tetragonal CoRhSr₂Si₂ [P-4m2, tetragonal], +2.4% (001) biaxial strain
functional: GGA-PBEsol
remark: doubtful
E_strain: 10.34 meV/atom

orthorhombic In₂BSbAs₂ [Imm2, orthorhombic], uniaxially strained by -0.5% along [100]
functional: PET-MAD-S 1.6 (machine-learned potential)
E_strain: 0.208 meV/atom
uniaxial normal stress (compression negative): -0.384 GPa

tetragonal WSrO₄, +4.5% shear, axes [001] and [100]
functional: mBJ
remark: doubtful
mh* (harmonic average over directions): 3.184 m0

W3Se4 [P63/m]
functional: GFN1-xTB (tight binding)
remark: doubtful: it relaxed to a cell whose proportions differ from the given one's by over 8%
bulk modulus B0: 65 GPa

orthorhombic CrTiHf₂N₄ [Imma, orthorhombic], Imma-type order, 62% pairs of dissimilar atoms
functional: r²SCAN
magnetic moment per atom: 0.27 μB/atom

trigonal CoFeSi [P3m1, trigonal], +2% (11-20) biaxial strain
functional: GGA-PBEsol
lattice strain perpendicular to the (11-20) planes: -1.526 %

tetragonal CaB₂Te₄ [I4/m, tetragonal]
functional: AFQMC
cohesive energy: 3.580 eV per atom

tetragonal Al₃Ni₃PtCo [P4mm, tetragonal]
functional: HSE
lowest Γ-point phonon frequency excluding acoustic modes (imaginary reported as negative): 94.67 1/cm